{"compound": "β-ZrF4(-111)", "system": "ligand transfer F* + GaCl3 → Cl* + GaFCl2, which hands Cl to a top Zr atom (originally bonded to 6 F), 1.80 nm² cell", "method": "r2SCAN+rVV10", "zero-point correction to the activation barrier (from the adsorbed state) [eV]": 0.00, "zero-point correction to the transition-state energy (relative to the separated reactants) [eV]": 0.04, "zero-point correction to the adsorption energy before reaction [eV]": 0.03, "zero-point correction to the reaction energy (from the separated reactants to the separated products) [eV]": 0.00}